Calculated properties

| Formula | Functional | Remark | Reaction energy for separately adsorbed reactants and products [eV] |
|---|---|---|---|
| decomposition of adsorbed cyclo[CH2CH2CH2CH2CH] to adsorbed cyclo[CH2CH2CH2CHCH] and adsorbed H on Si-terminated tetragonal MoSi2(112) | rev-vdW-DF2 | not checked against measurements | 0.17 |